Simulation summary

formula	system	method	remark	result
clean TiN(100) surface	RuO4 adsorbed on a full inhibitor layer of acetic acid (bound by AcOH → C2H3O2* + ½ H2; 5.6 per nm²), less one molecule per cell,, 1.78 nm² of surface per supercell	rev-vdW-DF2//r²SCAN+rVV10	not checked against measurements; its electronic state is in doubt	adsorption energy for molecular (undissociated) adsorption, negative if favourable -4.29 eV
W(110) (clean surface)	reaction Mo(cht)(CO)3 → C10H7MoO3* + H* (by C-H scission; Mo(cht)(CO)3 = tricarbonyl(cycloheptatriene)molybdenum) at a full inhibitor layer of 3-hexyne (bound by hexyne → C6H9* + ½ H2; 3.4 per nm²), 1.48 nm² of surface per supercell	optB88-vdW//r²SCAN+rVV10	not checked against measurements; the top may be a constrained point on the way into the layer	TS energy relative to separated reactants 2.53 eV
amorphous HfO2 with 6.7 OH per nm²	reaction O-H* + HfCp(OMe)3 → O-Hf(C5H5)(OMe)2* + MeOH (HfCp(OMe)3 = (cyclopentadienyl)trimethoxohafnium) at a full inhibitor layer of aniline (bound by aniline + OH* → C6H6N* + H2O; 4.2 per nm²), less one molecule per cell,, 1.19 nm² cell, gas at 10 Pa	transition-state theory on HSE06-D3(BJ)//r²SCAN+rVV10	not checked against measurements; from a constrained structure, not a true saddle; one patch of a glass that a learned potential made; the top may be a constrained point on the way into the layer; with estimated vibrations	log10 of the forward rate constant from the adsorbed state (s⁻¹) at 250 °C 3.5; log10 of the back-reaction rate constant in s⁻¹ at 250 °C 5.6; log10 of the reactive sticking coefficient at 250 °C -5.6
Ru(0001) (clean surface)	reaction C4H10N* → C4H9N + H* at a full inhibitor layer of butylamine (bound by BuNH2 → C4H10N* + ½ H2; 2.5 per nm²), 1.57 nm² of surface per supercell	transition-state theory on r²SCAN+rVV10	this method missed its lab check on layers' densities and losses; faster ways of decomposing weren't searched; the loss may only thin the layer	log₁₀ of the net reaction rate per surface site (s⁻¹) at 150 °C, side reactions ignored -1.1; log₁₀ of the net reaction rate per surface site (s⁻¹) at 250 °C, side reactions ignored 2.8; log₁₀ of the net reaction rate per surface site (s⁻¹) at 350 °C, side reactions ignored 5.4; log₁₀ of the net reaction rate per surface site (s⁻¹) at 450 °C, side reactions ignored 7.3